First-principles data

At the r2SCAN+rVV10 level, the reaction Hf(OiPr)4 → HfC12H28O4(H)* (in which the surface's Si-H bond parts, with what it took from the surface in brackets; Hf(OiPr)4 = tetraisopropoxohafnium) on Si(100) (2×1) reconstructed surface with every dimer atom capped by one H (in-plane cell area 2.36 nm²) shows an O–Si separation at the saddle point for the bond that forms of 2.04 Å, a dTS(Si–H) of the bond cleaved in the reaction of 1.53 Å and a lower bound on the magnitude of the imaginary vibrational frequency at the transition state of 70 1/cm.
At the transition-state theory on r2SCAN+rVV10 level, the reaction HfCl4 → HfCl4* (between the inhibitors) at a full inhibitor layer of (dimethylamino)dimethyl(octyl)silane (bound by SiMe2(nOct)(NMe2) → SiC12H28N* + ½ H2; 1.9 per nm²) on clean Ru(0001) surface (1.57 nm² surface unit cell, gas-phase pressure of 10 Pa) (remark: not checked against measurements; from a constrained structure, not a true saddle; the inhibitors move aside, over an unknown barrier; the top may be a constrained point on the way into the layer; with estimated vibrations) shows a kB T² d ln k/dT for the reaction from the adsorbed state at 250 °C of 0.10 eV, a log10 of the prefactor of the reaction from the adsorbed state in s⁻¹ at 250 °C of 12.1, a log10 of the first-order rate constant for reaction of the adsorbed species, in s⁻¹, at 250 °C of 11.1, a log10 of the reverse rate constant in s⁻¹ at 250 °C of -6.6 and a log10 of the fraction of impinging molecules that react at 250 °C of -0.9.
According to transition-state theory on optB88-vdW//r2SCAN+rVV10, the reaction Cl* + MoO2Cl2 → MoO2Cl3* (bound by one of its O in the place of that Cl) on surface-chlorinated (-111)-oriented monoclinic HfO2 carrying 2.3 terminally bound and 6.9 bridge-bonded Cl per nm² (1.31 nm² surface unit cell, gas-phase pressure of 10 Pa) (remark: r2SCAN+rVV10 missed its lab check on sticking probabilities; includes the strain of a crowded layer; the product can fall back, so it assumes a further step that takes 1 s) has a log10 of the net rate per site in s⁻¹ at 150 °C, for this reaction in the absence of competing ones of -8.3, a log10 of the net rate per site in s⁻¹ at 250 °C, for this reaction in the absence of competing ones of -9.3, a log10 of the net rate per site in s⁻¹ at 350 °C, for this reaction in the absence of competing ones of -9.9 and a log10 of the net rate per site in s⁻¹ at 450 °C, for this reaction in the absence of competing ones of -10.4.
At the rev-vdW-DF2//r2SCAN+rVV10 level, the reaction Ru(chd)(CO)3 → Ru(chd)(CO)2* + CO* (Ru(chd)(CO)3 = tricarbonyl(1,3-cyclohexadiene)ruthenium) at a full inhibitor layer of pyridine (bound by pyridine → C5H4N* + ½ H2; 4.7 per nm²), less one molecule per cell, on bare Cu(111) (1.48 nm² cell) (remark: not checked against measurements; an unconfirmed saddle; the inhibitors move aside, over an unknown barrier) shows a transition-state energy relative to the separated reactants of 1.30 eV, a ΔE‡ (from the adsorbed state) of 1.87 eV and a shift of the transition-state energy by the inhibitor, inhibited less uninhibited surface, each at its best site of 1.73 eV.
At the transition-state theory on HSE06-D3(BJ)//r2SCAN+rVV10 level, the reaction O-H* + Mo(NtBu)2(NMe2)2 → O-Mo(NtBu)2(NMe2)* + HNMe2 (Mo(NtBu)2(NMe2)2 = bis(tert-butylimido)bis(dimethylamido)molybdenum) at a full inhibitor layer of ethanol (bound by EtOH + OH* → C2H5O* + H2O; 5.4 per nm²), less one molecule per cell, on amorphous Al2O3 film surface with an areal OH density of 7.2/nm² (1.11 nm² surface unit cell, gas-phase pressure of 10 Pa) (remark: not checked against measurements; crowded by its periodic images; from a constrained structure, not a true saddle; one patch of a glass that a learned potential made; the slab has a lower form; the top may be a constrained point on the way into the layer; with estimated vibrations) shows a log10 of the first-order rate constant for reaction of the adsorbed species, in s⁻¹, at 250 °C of -13.4.
At the transition-state theory on r2SCAN+rVV10 level, the reaction [C4H9S]* + Si(NCO)4 → NCO* + [C4H9S]Si(NCO)3 at a full inhibitor layer of butanethiol (bound by BuSH → C4H9S* + ½ H2; 5.9 per nm²), less one molecule per cell, on clean Mo(110) surface (1.54 nm² surface unit cell, gas-phase pressure of 10 Pa) (remark: not checked against measurements; from a constrained structure, not a true saddle; the separated products may be too high; the top may be a constrained point on the way into the layer; with estimated vibrations) shows a log10 of the net rate per site in s⁻¹ at 150 °C, for this reaction in the absence of competing ones of -14.4, a log10 of the net rate per site in s⁻¹ at 250 °C, for this reaction in the absence of competing ones of -12.8 and a log10 of the net rate per site in s⁻¹ at 350 °C, for this reaction in the absence of competing ones of -11.7.
At the transition-state theory on optB88-vdW//r2SCAN+rVV10 level, MoO2Cl2 adsorbed on a full inhibitor layer of aniline (bound by aniline + OH* → C6H6N* + H2O; 4.9 per nm²), less one molecule per cell, on hydroxylated wurtzite ZnO(0001), with 5.6 bridging OH per nm² (1.44 nm² cell, gas at 10 Pa) (remark: not checked against measurements; the polar slab has an unscreened field; with estimated vibrations) shows a log10 of the fractional coverage of physisorbed or chemisorbed intact molecules in equilibrium with the gas at 400 °C, not counting reactions of -10.8.
At the transition-state theory on r2SCAN+rVV10 level, the reaction MoCl5 → MoCl4* + Cl* at a full inhibitor layer of octylphosphonic acid (bound by OctPO3H2 → PC8H18O3* + ½ H2; 5.0 per nm²), less one molecule per cell, on bare TiN(100) slab (1.78 nm² surface unit cell, gas-phase pressure of 10 Pa) (remark: not checked against measurements; a product has no bond to the surface, and might desorb; an unconfirmed saddle; each molecule is taken to wait as the bound ion; with estimated vibrations) shows a log10 of the reverse rate constant in s⁻¹ at 400 °C of 6.4.
According to r2SCAN+rVV10, Mo(C6H6)2 adsorbed on a full inhibitor layer of butanethiol (bound by BuSH → C4H9S* + ½ H2; 6.1 per nm²) on clean W(110) surface (in-plane cell area 1.48 nm²) (remark: not checked against measurements; a structure isn't fully relaxed) has a molecular adsorption energy (negative if bound) of -0.50 eV.
According to transition-state theory on r2SCAN+rVV10, MoCl5 adsorbed on a full inhibitor layer of (dimethylamino)trimethylsilane (bound by SiMe3(NMe2) → SiC5H14N* + ½ H2; 1.9 per nm²) on clean Ir(111) surface (in-plane cell area 1.59 nm²) (remark: not checked against measurements; it binds more strongly between the inhibitors; the adsorbed precursor is ionized, so this holds only at about one per cell; with estimated vibrations) has an Arrhenius E_des for intact molecular desorption at 400 °C of 1.69 eV, a log10 of the pre-exponential factor for molecular desorption in s⁻¹ at 400 °C of 16.8, a decadic logarithm of the molecular desorption rate constant in s⁻¹ at 250 °C of 0.5, a decadic logarithm of the molecular desorption rate constant in s⁻¹ at 400 °C of 4.2 and a decadic logarithm of the molecular desorption rate constant in s⁻¹ at 550 °C of 6.5.
According to rev-vdW-DF2//r2SCAN+rVV10, the reaction O-H* + MoO2Cl2 → O-MoOCl2(OH)* on La2O3(0001) (hexagonal, hydroxylated, 10.0 OH/nm²) (in-plane cell area 1.20 nm²) (remark: not checked against measurements; other bonds change too; the slab has a lower form; the surface has many forms, and lower ones may exist) has a reaction energy with the products still adsorbed, referenced to the separated reactants of -2.01 eV.
At the transition-state theory on r2SCAN+rVV10 level, the reaction Ru(tmm)(CO)3 → Ru(tmm)(CO)2* + CO (Ru(tmm)(CO)3 = tricarbonyl(trimethylenemethane)ruthenium) at a full inhibitor layer of (dimethylamino)trimethylsilane (bound by SiMe3(NMe2) + H* → SiC3H9* + C2H7N; 2.3 per nm²), less one molecule per cell, on hydroxylated rutile SnO2(110) surface, terminal OH density 4.7 nm⁻² and bridging OH density 4.7 nm⁻² (1.29 nm² surface unit cell, gas-phase pressure of 10 Pa) (remark: not checked against measurements; an unconfirmed saddle; sensitive to the slab's thickness; with estimated vibrations) shows a kB T² d ln k/dT for the reaction from the adsorbed state at 250 °C of 1.75 eV, a log10 of the prefactor of the reaction from the adsorbed state in s⁻¹ at 250 °C of 13.9, a log10 of the first-order rate constant for reaction of the adsorbed species, in s⁻¹, at 250 °C of -2.9, a log10 of the reverse rate constant in s⁻¹ at 250 °C of 10.3 and a log10 of the fraction of impinging molecules that react at 250 °C of -14.7.